Within r2SCAN+D3(BJ), ordered In0.5Al0.5Sb0.5As0.5 (space group No. 156) is found to have a Hill-averaged shear modulus G_H of 29.95 GPa, a Hill-averaged Young's modulus of 76.78 GPa, an elastic tensor component C11 of 102.5 GPa, an elastic tensor component C12 of 41.39 GPa, an elastic tensor component C13 of 29.14 GPa and an elastic tensor component C33 of 123.5 GPa.
A neutral oxygen vacancy (next to 2 Hf and 1 Sn) in HfSnO4 (space group No. 109) (24-atom cell) was studied in HSE06@PBE, where its theoretical maximum gap around the Fermi energy equals 2.837 eV and its theoretical highest occupied to lowest unoccupied eigenvalue gap equals 2.837 eV.